At the RPBE level, the (20-23) surface of Li7Cd2 (P-3m1) (remark: on (20−23), next to Li) shows an activation barrier E_a for CO2(ads) dissociation calculated with the RPBE functional of 0.58 eV, a final-state energy E_FS for CO2 dissociation (adjacent fragments, RPBE) of -2.11 eV and a DFT-RPBE transition state energy for dissociative chemisorption of CO2 of -1.48 eV.